Formula, Space group, Functional, E_form [eV/atom], observed
PrCuTe2, #14, DFT (PBE), -0.9, -
CsPaO3, #221, DFT (r2SCAN), -3.3, -
(C2N2)(Cl2), Immm, r2SCAN+D4, 0.5, -
GdMgPd2, Fm-3m, DFT (r2SCAN), -0.7, -
TlTaB2O6, Pna21, DFT (r2SCAN), -2.6, -
A15 Nb3Si, -, DFT (r2SCAN), -0.4, -
Sr3WO6 (tristrontium tungstate), #148, DFT (r2SCAN), -3.0, -
fergusonite terbium niobate, -, DFT (PBE), -3.2, -
Sr2CaUO6, #12, DFT (r2SCAN), -3.4, -
K2VO3, #63, r2SCAN+U+rVV10, -2.3, -
CsCaLuF6, F-43m, DFT (r2SCAN), -4.0, -
Ag3SbS3 (silver thioantimonite), #146, r2SCAN+rVV10, -0.1, "Ag3SbS3 (R3c): formation enthalpy -141 kJ/mol (298 K, EMF)"
quadruple perovskite GdCu3Fe4O12, -, r2SCAN+U, -1.6, -
CsLuBiF7, Cmcm, hybrid DFT (HSE06), -3.3, -
Ba2BN2H3, I4mm, DFT (r2SCAN), -0.8, -
NaCr4VS8, #8, DFT (r2SCAN), -1.1, -
K2MgAs2, #113, HSEsol, -0.5, -
LiMgPtSb, #216, DFT (r2SCAN), -0.7, -
Cs3As7, #11, r2SCAN+rVV10, -0.5, -
SrPdIn2, #63, DFT (r2SCAN), -0.7, -
FeIClF, #105, r2SCAN+rVV10, -1.3, -
ZrCuSiAs, #129, DFT (PBEsol), -0.7, -
Mn2IrAu2, #139, DFT (r2SCAN), -0.3, -
ScPt2Ge, #62, DFT (r2SCAN), -1.0, -
K7TaAs4, #31, HSEsol, -0.5, -
Mn2Ni3Sb2, #224, DFT (r2SCAN), -0.2, -
CsCaGeSe3, #162, DFT (PBE), -1.2, -
Mn2BeB2, #141, DFT (r2SCAN), -0.3, -
NaScSe2, #166, r2SCAN+rVV10, -1.8, -
SrLa3Al8, #156, DFT (r2SCAN), -0.4, -
CsFe2O3Cl, R3m, DFT (PBE), -1.2, -
ordered SrSb0.5As0.5, #157, DFT (r2SCAN), -1.2, -